Simulation summary

| crystal | symmetry | system | method | remark | result |
|---|---|---|---|---|---|
| PtPdS4 | C2/m | - | HISS | - | calculated largest energy gap near the Fermi level 1.290 eV; calculated energy gap between occupied and unoccupied states 1.290 eV |
| (110) Sr2PdAg surface | P4/mmm | 5.3 Å slab | r2SCAN | doubtful | density of states within about 0.2 eV of the Fermi energy 0.479 states/eV per atom |
| (010) ordered Hf0.2Zr0.4Ti0.4N surface | Immm | 8.9 Å slab | PBEsol | - | γ_surf 1.57 J m⁻² |
| MgRuNiAl | F-43m | - | r2SCAN | - | volume per atom 13.2 Å3/atom |